Calculated properties

compound & case & theory & remark & initial-state Bader charge of Cu (no core hole) [e] & Bader charge on core-ionised Cu, counting the hole's positive charge [e] \\
\hline
adsorbate-free Cu(111) & surface Cu atom (bonded to 9 Cu, and to 2 Co of the adsorbate; level with the adsorbate-free surface's top heavy atom) beside the adsorbed product of the step CCTBA → CO* + C11H10Co2O5* (CCTBA dissociates at its Co-C bond), adsorbed at a surface density of 1.14 × 10¹⁴ per cm² & r²SCAN on r²SCAN+rVV10 geometries & the product may have lower forms & -0.06 & 0.46 \\